When a free-standing (110) film of 6 cation layers cut from rutile (P42/mnm) TiO2 (2×1 cell, bare, doped with 1 Be for Ti and 1 O vacancy per 38 Å² cell, dopants in the outermost cation layer) is calculated with r2SCAN on r2SCAN+rVV10 geometries (remark: not checked against measurements), the solution energy (taking up wurtzite BeO and giving off rutile TiO2) is 1.290 eV per Be and the change in vacuum-level offset upon doping (face nearer the dopants minus far face) is 0.10 eV.
We ran one-shot HSE06 on r2SCAN+rVV10 orbitals and geometries on a free-standing (001) film of 6 cation layers cut from monoclinic (P21/c) ZrO2 (2×1 cell, bare, doped with 1 Be for Zr and 1 O vacancy per 54 Å² cell, dopants in the outermost cation layer) (remark: not checked against measurements) and found that its solution energy per Be from wurtzite-type (B4) BeO, precipitating monoclinic ZrO2 is 0.655 eV per Be.